initially bare cubic TaN(100), then modified (added O: 7.8 per nm²), recoil ejection of O from the surface, outward normal impulse on an outermost oxygen atom bound to the surface via 2 tantalum neighbors, recoil energy 11.1 eV, one trajectory in a 0.77 nm² simulation cell at 0 K by r2SCAN molecular dynamics → upward displacement of the O atom at 4.75 fs 0.54 angstrom, upward displacement of the O atom at 10.06 fs 1.07 angstrom, upward displacement of the O atom at 15.41 fs 1.51 angstrom, upward displacement of the O atom at 23.36 fs 2.03 angstrom, upward displacement of the O atom at 32.78 fs 2.54 angstrom, upward displacement of the O atom at 43.34 fs 3.04 angstrom